Computed values

| Formula | Space group | System | Method | Remark | Result |
|---|---|---|---|---|---|
| addition reaction MoOF4 + BCl3 → Mo(BCl2O)ClF4 in the gas phase | - | - | transition-state theory with Eckart tunneling on PBE0-D3(BJ)//ωB97X-D3(BJ) | not checked against measurements; may be far slower at low pressure | log10 k at 100 °C (high-pressure limit, k in cm³ molecule⁻¹ s⁻¹) -23.7; log10 k at 200 °C (high-pressure limit, k in cm³ molecule⁻¹ s⁻¹) -21.8; log10 k at 300 °C (high-pressure limit, k in cm³ molecule⁻¹ s⁻¹) -20.5; log10 k at 400 °C (high-pressure limit, k in cm³ molecule⁻¹ s⁻¹) -19.5 |
| HZO | Cmmm | P(Hf) | DD-RSH-CAM | this method missed its lab check | highest stable charge state 1 e; minimum stable charge q_min -1 e |
| antipolar o-HfO2 (Pbca) | - | in-plane cell vectors of the polar phase's (001) plane scaled by -3% biaxial strain, own orientation of lowest energy | r²SCAN+rVV10 | not checked against measurements | energy relative to the polar orthorhombic Pca2_1 film -99.4 meV per formula unit |
| gaseous NbFCl3 | - | name: trichlorofluoroniobium | ωB97M-V without VV10//ωB97X-D3(BJ) | not checked against measurements | mean electronic polarisability at zero frequency 12.5 Å³ |
| carbon-doped oxide (SiCOH) with two CH3 for every three Si (amorphous Si27C18O45H54 model) | - | reaction Si-O + NH3 → Si-NH2 + H-O of one molecule with one Si-O bond, at one 1.63 Å bond picked for a low product, with the attacked Si bonded to 3 O and 1 C, and the leaving O to 2 Si at an angle of 138° to the bond, before the molecule comes | r²SCAN+rVV10 | the glass is a bond-switching model | net Bader charge of the silicon atom under attack 3.15 e; q_Bader(leaving O) -1.64 e |
| glassy In2O3 | - | O atom (bonded to 4 In; 3.74 Å from the defect) at interstitial H (charge -1; as a hydroxyl; nearest metals In at 2.6 Å, In at 2.7 Å, In at 3.0 Å, In at 3.1 Å and In at 3.2 Å) | LAK on r²SCAN geometries | such values missed their lab check; a learned potential made the glass; it may ionize in a larger cell; metals trap two of the electrons, and in HSE06 such forms are almost never as stable as charge +1; includes a lasting rearrangement of the glass | ¹⁷O QCC (C_Q) -2.27 MHz |
| a-SiO2 with 4.1 surface OH sites per nm² | - | etch step (*O)Si(OH)3 + H2O(g) → *OH + Si(OH)4(g) (H2O breaking the last Si-O back bond, with a neighbouring group of the surface as the proton's relay; once the site has reacted with 2 H2O), Si site with initial Si-O bond lengths of 1.62, 1.63, 1.63 and 1.63 Å, cleavage of the 1.63 Å bond, 1.45 nm² surface cell | transition-state theory on HSE06-D3(BJ)//r²SCAN+rVV10 with a CCSD(T) cluster correction | r2SCAN+rVV10 missed its lab check on barriers; one patch of a glass that a learned potential made; one site of one small amorphous model; the surface is metastable, as it has a lower form | log10(r/s⁻¹) for barrier crossing per vacant site from the gas at 1 Torr and 25 °C -19.4; log10(r/s⁻¹) for barrier crossing per vacant site from the gas at 1 Torr and 250 °C -10.9; log10(r/s⁻¹) for barrier crossing per vacant site from the gas at 1 Torr and 600 °C -6.4; log10 of the rate constant in s⁻¹ for passage from the adsorbed state through the TS at 25 °C -19.1; log10 of the rate constant in s⁻¹ for passage from the adsorbed state through the TS at 250 °C -6.2; log10 of the rate constant in s⁻¹ for passage from the adsorbed state through the TS at 600 °C 0.5 |
| gaseous InF2Br | - | name: bromodifluoroindium | binary-encounter-Bethe (BEB) theory on Hartree-Fock orbitals with an ωB97M-V threshold | not checked against measurements | electron-impact ionization rate constant (Maxwellian EEDF, Te = 2 eV) 1.2e-16 m³/s; electron-impact ionization rate constant (Maxwellian EEDF, Te = 3 eV) 1.2e-15 m³/s; electron-impact ionization rate constant (Maxwellian EEDF, Te = 5 eV) 8.9e-15 m³/s; electron-impact ionization rate constant (Maxwellian EEDF, Te = 10 eV) 5.2e-14 m³/s |